We ran r²SCAN+rVV10 on Sr2VN3 [C2/c] and found that its hole effective mass in the lightest direction is 0.93 mₑ, its largest principal effective mass of holes is 5.81 mₑ, its abs(Ev↑ − Ev↓) is 0.00 eV and its vertical energy spacing from the valence band edge to the next band below is 0.08 eV.

We ran r²SCAN+rVV10 on Bi1 S6 Sc3 [P21/m] and found that its hole effective mass in the lightest direction is 0.58 mₑ, its largest principal effective mass of holes is 1.91 mₑ, its abs(Ev↑ − Ev↓) is 0.00 eV and its vertical energy spacing from the valence band edge to the next band below is 0.19 eV.

We ran r²SCAN+rVV10 on ordered Cd0.75Zn0.25Se [P-43m] and found that its hole effective mass in the lightest direction is 0.80 mₑ, its largest principal effective mass of holes is 0.80 mₑ, its abs(Ev↑ − Ev↓) is 0.00 eV and its vertical energy spacing from the valence band edge to the next band below is 0.00 eV.

When Ag2 Al1 B1 S4 [I-4] is calculated with r²SCAN+rVV10, the hole effective mass in the lightest direction is 0.89 mₑ, the largest principal effective mass of holes is 2.15 mₑ, the abs(Ev↑ − Ev↓) is 0.00 eV and the vertical energy spacing from the valence band edge to the next band below is 0.59 eV.

We ran r²SCAN+U+rVV10 on Mo1 O3 Y1 [Pnma] and found that its hole effective mass in the lightest direction is 3.29 mₑ, its largest principal effective mass of holes is 5.14 mₑ, its abs(Ev↑ − Ev↓) is 0.00 eV and its vertical energy spacing from the valence band edge to the next band below is 0.15 eV.

We ran r²SCAN+rVV10 on KNd2AgS4 [Cmcm] and found that its hole effective mass in the lightest direction is 0.38 mₑ, its largest principal effective mass of holes is 4.19 mₑ, its abs(Ev↑ − Ev↓) is 0.00 eV and its vertical energy spacing from the valence band edge to the next band below is 0.15 eV.

We ran r²SCAN+rVV10 on Be1 Cd4 Se5 [I-4] and found that its hole effective mass in the lightest direction is 0.79 mₑ, its largest principal effective mass of holes is 0.86 mₑ, its abs(Ev↑ − Ev↓) is 0.00 eV and its vertical energy spacing from the valence band edge to the next band below is 0.00 eV.

When Mg2 S3 Zn1 [Cc] is calculated with r²SCAN+rVV10, the hole effective mass in the lightest direction is 0.99 mₑ, the largest principal effective mass of holes is 1.57 mₑ, the abs(Ev↑ − Ev↓) is 0.00 eV and the vertical energy spacing from the valence band edge to the next band below is 0.01 eV.

We ran r²SCAN+rVV10 on Ca1 Ge1 Se2 [P21/c] and found that its hole effective mass in the lightest direction is 0.22 mₑ, its largest principal effective mass of holes is 0.32 mₑ, its abs(Ev↑ − Ev↓) is 0.00 eV and its vertical energy spacing from the valence band edge to the next band below is 0.26 eV.

When MgMo2O4 [Fd-3m] is calculated with r²SCAN+U+rVV10, the hole effective mass in the lightest direction is 2.47 mₑ, the largest principal effective mass of holes is 2.47 mₑ, the abs(Ev↑ − Ev↓) is 0.00 eV and the vertical energy spacing from the valence band edge to the next band below is 0.22 eV.

We ran r²SCAN+rVV10 on Au1 Ba1 La1 S3 [Cmcm] and found that its hole effective mass in the lightest direction is 0.52 mₑ, its largest principal effective mass of holes is 1.72 mₑ, its abs(Ev↑ − Ev↓) is 0.00 eV and its vertical energy spacing from the valence band edge to the next band below is 0.14 eV.

When GdMnO3 [Pnma] is calculated with r²SCAN+U+rVV10, the hole effective mass in the lightest direction is 1.89 mₑ, the largest principal effective mass of holes is 4.15 mₑ, the abs(Ev↑ − Ev↓) is 1.78 eV and the vertical energy spacing from the valence band edge to the next band below is 0.85 eV.